ordered MgAl₀.₅In₀.₅PO₅ in P2₁, neutral oxygen vacancy (site 5 of 10), 32-atom simulation cell, with respect to the elemental phases by SevenNet-0 (machine-learned potential) → formation energy E_f 5.44 eV
ordered Sn₀.₁Ge₀.₇Si₀.₂ in Cm, neutral tin vacancy, 40-atom simulation cell, with respect to the elemental phases by PET-MAD-S 1.6 (machine-learned potential) → formation energy E_f 2.24 eV
Ta₃B₄ in Immm, neutral boron vacancy (3-fold site), supercell of 35 atoms, under boron-rich conditions by r²SCAN → formation energy E_f 0.83 eV
ScInSiGeO₇ in P1, neutral lithium interstitial, 33-atom simulation cell, with respect to the elemental phases by SevenNet-0 (machine-learned potential) → formation energy E_f -1.26 eV
ordered Ga₀.₂Al₀.₈P in Imm2, neutral gallium-on-phosphorus antisite defect (next to 4 Al), 30-atom simulation cell, with respect to the elemental phases by PET-OMat-S+D3(BJ) (machine-learned potential) → formation energy E_f 3.61 eV
CdSiMoO₆ in P312, neutral native silicon interstitial, 27-atom simulation cell, with respect to the elemental phases by GGA-PBE (remark: doubtful: it includes the strain energy of another functional's geometry) → formation energy E_f -1.16 eV
ordered Mo₀.₅W₀.₅STe in P3m1, neutral tellurium vacancy (next to 3 Mo), 24-atom simulation cell, with respect to the elemental phases by DFT-LDA (remark: doubtful: it includes the strain energy of another functional's geometry) → formation energy E_f 2.44 eV
W₂MoSi₆ in C2/m, neutral silicon vacancy (next to 3 Mo, 5 Si and 2 W), 27-atom simulation cell, with respect to the elemental phases by DFT-LDA (remark: doubtful: it includes the strain energy of another functional's geometry) → formation energy E_f 3.21 eV
ordered Ga₀.₂₅Sc₀.₇₅N in P4̄3m, neutral fluorine interstitial, 32-atom simulation cell, with respect to the elemental phases by GGA-PBEsol → formation energy E_f -1.47 eV
Cd2SiGeAs4 in I-4, neutral Si vacancy, 32-atom cell, from the pure elements by r²SCAN → formation energy E_f 3.08 eV
Ti₂VCN₂ in P3m1, neutral nitrogen vacancy (next to 6 Ti), 24-atom simulation cell, with respect to the elemental phases by PET-OMAD-S (machine-learned potential) → formation energy E_f 2.83 eV
BiAsO4 in P21/c, neutral H interstitial, 24-atom cell, from the pure elements by WC (remark: doubtful: it includes the strain energy of another functional's geometry) → formation energy E_f 0.31 eV
SiSn in Imm2, neutral Si vacancy (site 1 of 3), 30-atom cell, Si-rich by GGA-PBEsol (remark: doubtful) → formation energy E_f 1.68 eV
Mo₃Fe₃N in Fd3̄m, neutral native molybdenum interstitial, 28-atom simulation cell, with respect to the elemental phases by r2SCAN+rVV10 (remark: not the ground state; doubtful: it includes the strain energy of another functional's geometry) → formation energy E_f 5.30 eV
Hf4SnGeSi2O16 in P-4m2, neutral Sn-on-Hf antisite (site 3 of 3), 24-atom cell, from the pure elements by GGA-PBE (remark: doubtful) → formation energy E_f 6.62 eV
LaYO₃ in P3m1, neutral oxygen vacancy (site 8 of 9), 45-atom simulation cell, with respect to the elemental phases by RPBE (remark: doubtful: it includes the strain energy of another functional's geometry) → formation energy E_f 5.99 eV
ordered ScGa₀.₅Al₀.₅O₃ in R3, neutral aluminum vacancy, 40-atom simulation cell, with respect to the elemental phases by GGA-PBEsol → formation energy E_f 12.53 eV
NaCuSe in P4/nmm, neutral copper vacancy, 24-atom simulation cell, with respect to the elemental phases by r²SCAN → formation energy E_f -0.08 eV
ordered W₀.₂₅Mo₀.₇₅SSe in P3m1, neutral selenium vacancy (site 1 of 4), 36-atom simulation cell, with respect to the elemental phases by DFT-LDA (remark: doubtful: it includes the strain energy of another functional's geometry) → formation energy E_f 2.86 eV
Ca3AsCl3 in Pm-3m, neutral Cl vacancy, 28-atom cell, from the pure elements by DFT-LDA (remark: doubtful: the run may have ended in a false, metastable or unconverged electronic or spin state) → formation energy E_f 5.08 eV
MoSi₃C₄ in P3m1, neutral carbon vacancy (site 3 of 4), 32-atom simulation cell, with respect to the elemental phases by PET-MAD-S 1.6 (machine-learned potential) → formation energy E_f 0.75 eV
ordered Si₀.₅Ge₀.₅ in R3m, neutral germanium vacancy (next to 4 Si), supercell of 32 atoms, under germanium-rich conditions by GGA-PBE (remark: doubtful) → formation energy E_f 3.06 eV
InGaAlSb₃ in P3m1, neutral native antimony interstitial, 24-atom simulation cell, with respect to the elemental phases by rev-vdW-DF2 (remark: doubtful: it includes the strain energy of another functional's geometry) → formation energy E_f 2.41 eV
C14 ZrAl₂ in P6₃/mmc, neutral carbon interstitial, supercell of 36 atoms, under aluminum-rich conditions by WC (remark: doubtful: it includes the strain energy of another functional's geometry) → formation energy E_f 1.66 eV
Na4Ag4SeSTe2 in I4mm, neutral Se-on-Ag antisite, 24-atom cell, from the pure elements by PET-OMat-S+D3(BJ) (machine-learned potential) → formation energy E_f 1.03 eV
ordered Ge₁.₅Si₁.₅N₄ in R3, neutral nitrogen vacancy (next to 3 Si), 28-atom simulation cell, with respect to the elemental phases by SevenNet-0 (machine-learned potential) → formation energy E_f 4.89 eV
ordered InP₀.₅As₀.₅ in Pm, neutral arsenic vacancy (site 3 of 3), 24-atom simulation cell, with respect to the elemental phases by PET-OMAD-S+D3(BJ) (machine-learned potential) → formation energy E_f 2.23 eV
YSi₂ in P6/mmm, neutral yttrium vacancy, supercell of 24 atoms, under yttrium-rich conditions by GGA-PBE (remark: doubtful: it includes the strain energy of another functional's geometry) → formation energy E_f 3.18 eV
Ga5PAs4 in Cm, neutral As vacancy (site 1 of 4), 30-atom cell, from the pure elements by r²SCAN → formation energy E_f 3.67 eV
Ta2Nb4AsP5 in Cm, neutral As interstitial, 36-atom cell, from the pure elements by LAK (remark: doubtful: it includes the strain energy of another functional's geometry) → formation energy E_f 5.60 eV
Li₃AlGa₂S₃Se₃ in Cm, neutral native aluminum interstitial, 36-atom simulation cell, with respect to the elemental phases by rVV10 → formation energy E_f 0.40 eV
open-framework Si (Si24), neutral lithium interstitial, 36-atom simulation cell, with respect to the elemental phases by RPBE (remark: doubtful: it includes the strain energy of another functional's geometry) → formation energy E_f -0.04 eV